Calculated properties

HSE gives CsCu₃Te₃ (Pm3̄n, #223) a calculated energy gap of 0.00 eV.
r²SCAN predicts that Y₂S (P4/nmm, #129) has a calculated energy gap of 0.00 eV.
G0W0 with spin-orbit coupling predicts that magnesium zirconium trioxide (MgZrO₃) (R3c, #161) has a calculated energy gap of 7.20 eV.
r²SCAN predicts that Cu9Au5 (C2/m) has a calculated energy gap of 0.00 eV.
r²SCAN gives AgAlSeS (Cc, #9) a calculated energy gap of 2.13 eV.
r2SCANh predicts that Pb₁₅Tm₈CdSb₈O₄₈ (P1, #1) (remark: 4f levels left out) has a calculated energy gap of 4.00 eV.
HSE gives ordered Ba₀.₉₃₇₅Sr₀.₀₆₂₅Zr₀.₂₅Ti₀.₇₅O₃ (R3m, #160) a calculated energy gap of 4.25 eV.
r2SCAN+rVV10 predicts that Sm₁₆IrZn₇Sb₃₂ (I4̄2m, #121) (remark: 4f levels left out) has a calculated energy gap of 0.00 eV.